DFT results

Calculations on Ba6 S1 Se3 Te2 (C2/m) with PET-OMAD-S (machine-learned potential) yield an E_f of -1.93 eV atom⁻¹. Calculations on MoAl (Pmma) with DFT (PBEsol) yield an E_f of -0.11 eV atom⁻¹. With PET-OMAD-S (machine-learned potential), we obtain for In3 Zn1 (Pm-3m) an E_f of 0.09 eV atom⁻¹. With HSE06 hybrid DFT, we obtain for ordered CrTe1.5Se0.5 (P2_1) an E_f of -0.41 eV atom⁻¹.